Calculated properties

Within optB88-vdW//r2SCAN+rVV10, bis(ethylcyclopentadienyl)ruthenium adsorbed on a full inhibitor layer of diethyl sulfide (bound by Et2S → C4H9S* + ½ H2; 2.7 per nm²) on bare copper(111) (1.48 nm² surface unit cell) (remark: not checked against measurements) is found to have an adsorption energy of the intact molecule, negative when bound of -0.86 eV. Bis(ethylcyclopentadienyl)ruthenium adsorbed on a full inhibitor layer of trimethoxy(phenyl)silane (bound by SiPh(OMe)3 + H* → SiC8H11O2* + CH4O; 2.1 per nm²) on a-SiO2 slab with 4.1 surface OH per nm² (1.45 nm² surface unit cell) was studied in r2SCAN+rVV10 (remark: not checked against measurements; one patch of a glass that a learned potential made; the slab has a lower form), where its adsorption energy of the intact molecule, negative when bound equals -0.74 eV. Ethanol adsorbed on bare molybdenum(110) (1.12 nm² surface unit cell) was studied in rev-vdW-DF2//r2SCAN+rVV10 (remark: this method missed its lab check on desorption), where its adsorption energy of the intact molecule, negative when bound equals -0.93 eV. Dichlorodimethylsilane adsorbed on a-Al2O3 slab with 7.2 surface OH per nm² (1.11 nm² surface unit cell) was studied in HSE06-D3(BJ)//r2SCAN+rVV10 (remark: not checked against measurements; one patch of a glass that a learned potential made; the slab has a lower form), where its adsorption energy of the intact molecule, negative when bound equals -0.99 eV. MoCl5 adsorbed on a full inhibitor layer of 1,2,4-triazole (bound by triazole + NH2* → C2H2N3* + NH3; 3.4 per nm²), less one molecule per cell, on a-Si3N4 slab terminated by NH2 (4.3 nm⁻²) and NH (4.3 nm⁻²) (1.16 nm² surface unit cell) was studied in optB88-vdW//r2SCAN+rVV10 (remark: not checked against measurements; one patch of a glass that a learned potential made; the slab has a lower form), where its adsorption energy of the intact molecule, negative when bound equals -1.66 eV. Dicarbonyl(methylcyclopentadienyl)(nitrosyl)molybdenum adsorbed on a full inhibitor layer of bis(dimethylamino)dimethylsilane (bound by SiMe2(NMe2)2 → SiC4H12N* + C2H6N*; 1.1 per nm²), less one molecule per cell, on bare TiN(100) surface (1.78 nm² surface unit cell) was studied in rev-vdW-DF2//r2SCAN+rVV10 (remark: not checked against measurements; its electronic state is in doubt), where its adsorption energy of the intact molecule, negative when bound equals -2.40 eV. Within r2SCAN+rVV10, MoCl5 adsorbed on a full inhibitor layer of bis(dimethylamino)dimethylsilane (bound by SiMe2(NMe2)2 → SiC6H17N2* + ½ H2; 1.2 per nm²), less one molecule per cell, on bare platinum(111) (1.67 nm² surface unit cell) (remark: not checked against measurements) is found to have an adsorption energy of the intact molecule, negative when bound of -3.62 eV. Within HSE06-D3(BJ)//r2SCAN+rVV10, (cyclopentadienyl)tris(dimethylamido)hafnium adsorbed on a full inhibitor layer of hexanethiol (bound by HexSH + OH* → C6H13S* + H2O; 4.2 per nm²), less one molecule per cell, on a-HfO2 slab with 6.7 surface OH per nm² (1.19 nm² surface unit cell) (remark: not checked against measurements; one patch of a glass that a learned potential made; the reference layer relaxed to a lower form) is found to have an adsorption energy of the intact molecule, negative when bound of -0.94 eV.